Simulation summary

Formula	System	Functional	Remark	Result
(0001) graphite surface	one impact of a neutral 14 eV Ar atom, projectile launched 45° from the normal, aimed to miss one top-layer carbon atom by 1.90 Å and another by 0.92 Å, 0 K substrate, depths taken from the highest host atom, negative above it	r2SCAN molecular dynamics	one trajectory, not a mean	kinetic energy of the projectile (at 1.3 fs) 14.03 eV; kinetic energy of the projectile (at 9.2 fs) 13.91 eV; kinetic energy of the projectile (at 17.2 fs) 13.28 eV; kinetic energy of the projectile (at 25.5 fs) 11.22 eV; kinetic energy of the projectile (at 35 fs) 7.60 eV; kinetic energy of the projectile (at 46.4 fs) 6.02 eV
clean (-111) surface of monoclinic HfO2	one impact of a neutral 5 eV F atom, normal impact, in-plane distance from the aim point 0.80 Å for O (depth 1.2 Å) and 1.59 Å for Hf (depth 1.2 Å), sample at 0 K, depths referenced to the topmost host atom, negative outward	r2SCAN molecular dynamics	the total energy wasn't well conserved; one trajectory, not a mean	kinetic energy of the projectile (at 59.1 fs) 0.59 eV; kinetic energy of the projectile (at 87.6 fs) 0.65 eV; kinetic energy of the projectile (at 114.6 fs) 0.21 eV; kinetic energy of the projectile (at 144.6 fs) 0.69 eV; kinetic energy of the projectile (at 210.6 fs) 0.08 eV; kinetic energy of the projectile (at 252.3 fs) 0.13 eV